| Compound | Space group | Method | Result |
|---|---|---|---|
| Rh2Th | P6_3/mmc, no. 194 | r²SCAN | Th 6d contribution to N(E_F) in states per eV per Th atom 0.23; Th 5f contribution to N(E_F) in states per eV per Th atom 0.052; Rh 4d contribution to N(E_F) in states per eV per Rh atom 0.11 |
| C11H8Cl2N2O2 | P-1, no. 2 | r2SCAN+rVV10 | calculated band gap E_g 2.63 eV |
| CdZn3Se4 | P-43m | r²SCAN | average Bader charge of Cd 0.80 e; average Bader charge of Zn 0.84 e; average Bader charge of Se -0.83 e |
| CuPd2Y2 | Immm, no. 71 | r²SCAN | average Bader charge of Y 1.64 e; average Bader charge of Pd -1.40 e; average Bader charge of Cu -0.49 e |